{"formula": "K3SeH", "sg": "Pm-3m", "xc": "r2SCANh", "calculated smallest direct gap [eV]": 4.087}
{"formula": "Nb3V3C2N4", "sg": "P3m1", "xc": "N12", "density of states within about 0.4 eV of the Fermi level [states/eV per atom]": 0.592}